Computed values

compound & case & functional & remark & result \\
\hline
amorphous In-Zn oxide (In:Zn = 1:2) & Zn atom (bonded to 4 O at 1.93 to 2.00 Å), defect-free, quenched sample 6 & HSE06 on r²SCAN geometries & such values missed their lab check; a learned potential made the glass & ⁶⁷Zn quadrupolar coupling constant C_Q -5.0 MHz \\
wurtzite ZnO & P_O center, net spin 0 μB at charge +1 and 1 μB at charge 0 & DFT-HSE06 & one charge is never the lowest (negative U); a lower electronic state was found; one vibration describes it poorly; from an extrapolated curve; such values missed their lab check & HR factor, q = 0, starting at the q = +1 geometry 82 \\